a free-standing (-111) film of 6 cation layers cut from monoclinic (P21/c) HfO2, with 2 H2O taken up on each face, doped with 2 Gd for Hf and 1 O vacancy per 44 Å² cell, dopants in the middle layers by r2SCAN on r2SCAN+rVV10 geometries (remark: not checked against measurements) => E_sol vs. Gd2O3 (bixbyite, consumed) and HfO2 (monoclinic, released) 0.830 eV per Gd